{"formula": "tetragonal B2Ta3", "sg": "P4/mbm, No. 127", "xc": "DFT-LDA", "magnetic moment per atom [μB per atom]": 0.00}
{"formula": "tetragonal Ag4CuLi3", "sg": "I4/mmm, No. 139", "xc": "r²SCAN", "magnetic moment per atom [μB per atom]": 0.00}
{"formula": "orthorhombic Se3Si4Te", "sg": "Pmn21, No. 31", "xc": "r²SCAN+rVV10", "magnetic moment per atom [μB per atom]": 0.00}
{"formula": "tetragonal Be16PbSe32Zn15", "sg": "I-4, No. 82", "xc": "HSEsol", "magnetic moment per atom [μB per atom]": 0.00}
{"formula": "monoclinic Cd3Cl8Cu2", "sg": "C2/m, No. 12", "xc": "r²SCAN+rVV10", "magnetic moment per atom [μB per atom]": 0.00}
{"formula": "trigonal AlFe6Ga2", "sg": "P-3m1, No. 164", "xc": "r²SCAN", "magnetic moment per atom [μB per atom]": 1.66}
{"formula": "Ag8Zn4In", "sg": "P-43m", "xc": "r²SCAN", "magnetic moment per atom [μB per atom]": 0.00}
{"formula": "orthorhombic CdCsSe3Tm", "sg": "Cmcm, No. 63", "xc": "r²SCAN+rVV10", "remark": "4f moments left out", "magnetic moment per atom [μB per atom]": 0.00}